{"formula": "bixbyite In2O3", "sg": "Ia-3", "case": "Al on In's site next to Zn on In's site, charge 0, spin 1/2, on the In site with 6 O at a mean 2.18 Å and the In site with 6 O at a mean 2.19 Å, about C1 symmetry, nucleus: In with 6 O at 2.12 to 2.24 Å, 2.24 Å from the atom with the most spin", "xc": "r2SCAN on HSE06 geometries", "remark": "a lower, rearranged state exists; the isotropic part lacks core polarization", "indium-115 isotropic HFC constant [MHz]": -99.4, "¹¹⁵In dipolar hyperfine coupling T (A∥ = A_iso + 2T) [MHz]": -2.75}
{"formula": "zinc-blende InP", "case": "P-site Ga (GaP), charge -1, spin 1/2, about C1 symmetry, nucleus: In with 1 Ga at 2.53 Å and 3 P at 2.57 to 2.61 Å, 2.53 Å from the atom with the most spin", "xc": "HSE06", "remark": "the isotropic part lacks core polarization", "indium-115 isotropic HFC constant [MHz]": 58.6, "¹¹⁵In dipolar hyperfine coupling T (A∥ = A_iso + 2T) [MHz]": 13.6}